DFT results

Within DFT-r2SCAN, As on Si's site next to interstitial H in α-quartz SiO2 (P3221) (net spin 1 μB at charge -1 and 0 μB at charge -2, in a metastable form at charge -1) (remark: one charge is never the lowest (negative U); the pair isn't bound at some charges; such values missed their lab check) is found to have a relaxation energy in charge state -1, from the equilibrium geometry of charge state -2 of 1.74 eV, a Huang–Rhys factor for lattice relaxation after the charge-state change -2 → -1, evaluated in charge state -1 of 48, an effective phonon energy ħΩ in charge state -1, along the -1/-2 configuration coordinate of 31 meV, a relaxation energy in charge state -2, from the equilibrium geometry of charge state -1 of 1.80 eV, a Huang–Rhys factor for lattice relaxation after the charge-state change -1 → -2, evaluated in charge state -2 of 66 and an effective phonon energy ħΩ in charge state -2, along the -1/-2 configuration coordinate of 23 meV.
Within DD-r2SCAN, Se$_{\mathrm{O}}$ in monoclinic HfO$_2$ (O site with Hf coordination number 4 and average bond distance 2.20 Å, supercell moment 0 μB for charge +4, 1 μB for charge +3, metastable atomic arrangement for charge +3) (remark: it has rearranged away from the named sites; one charge is never the lowest (negative U); an unsure charge correction; such values missed their lab check) is found to have a relaxation energy in charge state +4, from the equilibrium geometry of charge state +3 of 2.24 eV, a Huang–Rhys factor for lattice relaxation after the charge-state change +3 → +4, evaluated in charge state +4 of 53, an effective phonon energy ħΩ in charge state +4, along the +4/+3 configuration coordinate of 39 meV, a relaxation energy in charge state +3, from the equilibrium geometry of charge state +4 of 2.08 eV, a Huang–Rhys factor for lattice relaxation after the charge-state change +4 → +3, evaluated in charge state +3 of 70 and an effective phonon energy ħΩ in charge state +3, along the +4/+3 configuration coordinate of 27 meV.
Within DFT-HSE06, Ru$_{\mathrm{i}}$ in wurtzite GaN (No. 186) (μ$_{tot}$(q = +1) = 1 μB, μ$_{tot}$(q = 0) = 0 μB, q = +1 in a metastable atomic configuration) (remark: one charge is never the lowest (negative U); the spin is unsure; such values missed their lab check) is found to have a relaxation energy in charge state +1, from the equilibrium geometry of charge state 0 of 0.51 eV, a Huang–Rhys factor for lattice relaxation after the charge-state change 0 → +1, evaluated in charge state +1 of 10, an effective phonon energy ħΩ in charge state +1, along the +1/0 configuration coordinate of 43 meV, a relaxation energy in charge state 0, from the equilibrium geometry of charge state +1 of 0.52 eV, a Huang–Rhys factor for lattice relaxation after the charge-state change +1 → 0, evaluated in charge state 0 of 10 and an effective phonon energy ħΩ in charge state 0, along the +1/0 configuration coordinate of 45 meV.
P on N's site in β-Si3N4 (P63/m) (on the N site with 3 Si neighbours at a mean 1.74 Å, net spin 0 μB at charge 0 and 1 μB at charge -1) was studied in DFT-HSE06 (remark: one charge is never the lowest (negative U); from an extrapolated curve; such values missed their lab check), where its relaxation energy in charge state -1, from the equilibrium geometry of charge state 0 equals 1.54 eV and its Huang–Rhys factor for lattice relaxation after the charge-state change 0 → -1, evaluated in charge state -1 equals 28.
Within HISS, Ag$_{\mathrm{Si}}$ in 4H-CSi (No. 186) (at a hexagonal (h) Si lattice site, total spin moment 1 μB in the -2 charge state and 0 μB in the -3 charge state, a metastable rather than ground state in the -3 charge state) (remark: such values missed their lab check) is found to have a relaxation energy in charge state -2, from the equilibrium geometry of charge state -3 of 0.30 eV, a Huang–Rhys factor for lattice relaxation after the charge-state change -3 → -2, evaluated in charge state -2 of 4.0, an effective phonon energy ħΩ in charge state -2, along the -2/-3 configuration coordinate of 65 meV, a relaxation energy in charge state -3, from the equilibrium geometry of charge state -2 of 0.31 eV, a Huang–Rhys factor for lattice relaxation after the charge-state change -2 → -3, evaluated in charge state -3 of 4.0 and an effective phonon energy ħΩ in charge state -3, along the -2/-3 configuration coordinate of 68 meV.
Vanadium substituting for Ga in GaInO$_4$Zn (No. 10) (ordered cations, spin moment of 0 μB in the +2 charge state and 1 μB in the +1 charge state) was studied in HISS (remark: such values missed their lab check), where its relaxation energy in charge state +2, from the equilibrium geometry of charge state +1 equals 1.24 eV, its Huang–Rhys factor for lattice relaxation after the charge-state change +1 → +2, evaluated in charge state +2 equals 29, its effective phonon energy ħΩ in charge state +2, along the +2/+1 configuration coordinate equals 38 meV, its relaxation energy in charge state +1, from the equilibrium geometry of charge state +2 equals 1.37 eV, its Huang–Rhys factor for lattice relaxation after the charge-state change +2 → +1, evaluated in charge state +1 equals 34 and its effective phonon energy ħΩ in charge state +1, along the +2/+1 configuration coordinate equals 36 meV.
Fe$_{\mathrm{Si}}$ in zinc blende Si$_{0.5}$Ge$_{0.5}$ (ordered compound, not a random alloy, M$_{tot}$(q = -1) = 5 μB, M$_{tot}$(q = -2) = 4 μB) was studied in DFT-HSE06 (remark: such values missed their lab check), where its relaxation energy in charge state -1, from the equilibrium geometry of charge state -2 equals 0.04 eV, its Huang–Rhys factor for lattice relaxation after the charge-state change -2 → -1, evaluated in charge state -1 equals 1.5, its effective phonon energy ħΩ in charge state -1, along the -1/-2 configuration coordinate equals 24 meV, its relaxation energy in charge state -2, from the equilibrium geometry of charge state -1 equals 0.03 eV, its Huang–Rhys factor for lattice relaxation after the charge-state change -1 → -2, evaluated in charge state -2 equals 1.4 and its effective phonon energy ħΩ in charge state -2, along the -1/-2 configuration coordinate equals 24 meV.
Within DFT-r2SCAN, P$_{\mathrm{O}}$ in MgO (No. 225) (total spin moment of 1 μB in the +4 charge state and 0 μB in the +3 charge state) (remark: it has rearranged away from the named sites; one charge is never the lowest (negative U); an unsure charge correction; such values missed their lab check) is found to have a relaxation energy in charge state +4, from the equilibrium geometry of charge state +3 of 1.15 eV, a Huang–Rhys factor for lattice relaxation after the charge-state change +3 → +4, evaluated in charge state +4 of 18, an effective phonon energy ħΩ in charge state +4, along the +4/+3 configuration coordinate of 57 meV, a relaxation energy in charge state +3, from the equilibrium geometry of charge state +4 of 1.26 eV, a Huang–Rhys factor for lattice relaxation after the charge-state change +4 → +3, evaluated in charge state +3 of 19 and an effective phonon energy ħΩ in charge state +3, along the +4/+3 configuration coordinate of 58 meV.
Within DD-r2SCAN, Be$_{\mathrm{i}}$ in diamond cubic Si (No. 227) (total spin moment of 0 μB in the +2 charge state and 1 μB in the +1 charge state) (remark: such values missed their lab check) is found to have a relaxation energy in charge state +2, from the equilibrium geometry of charge state +1 of 0.11 eV and a relaxation energy in charge state +1, from the equilibrium geometry of charge state +2 of 0.04 eV.
Within DFT-HSE06, Te$_{\mathrm{O}}$ in monoclinic Ga$_2$O$_3$ (at the O site with 3 Ga neighbors (average distance 1.91 Å), spin moment 1 μB in the +5 charge state and 0 μB in the +4 charge state) (remark: it has rearranged away from the named sites; one charge is never the lowest (negative U); the same atoms are lower as another defect; an unsure charge correction; such values missed their lab check) is found to have a relaxation energy in charge state +5, from the equilibrium geometry of charge state +4 of 1.22 eV, a Huang–Rhys factor for lattice relaxation after the charge-state change +4 → +5, evaluated in charge state +5 of 45, an effective phonon energy ħΩ in charge state +5, along the +5/+4 configuration coordinate of 22 meV, a relaxation energy in charge state +4, from the equilibrium geometry of charge state +5 of 1.30 eV, a Huang–Rhys factor for lattice relaxation after the charge-state change +5 → +4, evaluated in charge state +4 of 51 and an effective phonon energy ħΩ in charge state +4, along the +5/+4 configuration coordinate of 21 meV.
Os$_{\mathrm{Al}}$ in α-Al$_2$O$_3$ (total spin moment of 2 μB in the +3 charge state and 3 μB in the +2 charge state) was studied in DFT-HSE06 (remark: such values missed their lab check), where its relaxation energy in charge state +3, from the equilibrium geometry of charge state +2 equals 0.97 eV, its Huang–Rhys factor for lattice relaxation after the charge-state change +2 → +3, evaluated in charge state +3 equals 12, its effective phonon energy ħΩ in charge state +3, along the +3/+2 configuration coordinate equals 66 meV, its relaxation energy in charge state +2, from the equilibrium geometry of charge state +3 equals 1.09 eV, its Huang–Rhys factor for lattice relaxation after the charge-state change +3 → +2, evaluated in charge state +2 equals 14 and its effective phonon energy ħΩ in charge state +2, along the +3/+2 configuration coordinate equals 69 meV.
Within DD-r2SCAN, H$_{\mathrm{i}}$ in monoclinic O$_2$Zr (μ$_{tot}$(q = 0) = 1 μB, μ$_{tot}$(q = -1) = 0 μB, q = -1 in a metastable atomic configuration) (remark: one charge is never the lowest (negative U); a lower electronic state was found; such values missed their lab check) is found to have a relaxation energy in charge state 0, from the equilibrium geometry of charge state -1 of 0.72 eV, a Huang–Rhys factor for lattice relaxation after the charge-state change -1 → 0, evaluated in charge state 0 of 15, an effective phonon energy ħΩ in charge state 0, along the 0/-1 configuration coordinate of 37 meV, a relaxation energy in charge state -1, from the equilibrium geometry of charge state 0 of 0.51 eV, a Huang–Rhys factor for lattice relaxation after the charge-state change 0 → -1, evaluated in charge state -1 of 10 and an effective phonon energy ħΩ in charge state -1, along the 0/-1 configuration coordinate of 35 meV.